First-principles data

Formula  Space group  System  Functional  Result
SrSbF₅  Pbcm  Mössbauer signal from 121Sb nuclei  DFT (r2SCAN)  antimony isomer shift referenced to InSb -6.27 mm/s; Sb quadrupole coupling constant 13.94 mm/s; Vzz(Sb) -31.8 ×10²¹ V/m²; asymmetry parameter η of the Sb EFG tensor 0.21
Nb₂CuGa  P4/mmm  -  DFT (r2SCAN)  small-sphere absorption in water over the 400–700 nm range 13 μm²/μm³; small-sphere absorption in water over the 700–1350 nm range 5.7 μm²/μm³
LaTa₂Ru₂  I4/mmm  -  DFT (r2SCAN)  maximum ρλ over the transport axes 19.7 ×10⁻¹⁶ Ω m²
Rb3AsO3S  P21/m  -  r2SCAN shifted to the HSE06 gap  refractive index in the long-wavelength limit 1.71; electronic dielectric constant 2.94; index of refraction at 589 nm 1.74; long-wavelength refractive-index anisotropy 0.094; birefringence (λ = 589 nm) 0.107; νd 35